Q: What does RPBE give for silicon diffusion in the Ru lattice (remark: the same calculation in r2SCAN missed its lab check)?
A: The E_m(Si_Ru–V_Ru) is 1.64 eV.